First-principles data

MACE-MPA-0 (machine-learned potential) run on RuNbN (P3m1, no. 156) (remark: doubtful: it relaxed to a cell whose proportions differ from the given one's by over 8%) finished: Voigt–Reuss–Hill shear modulus = 38.72 GPa, Young's modulus (Voigt–Reuss–Hill average) = 109.5 GPa, elastic constant C11 = 234.2 GPa, elastic constant C12 = 189.9 GPa, elastic constant C13 = 183.9 GPa, elastic constant C33 = 355.2 GPa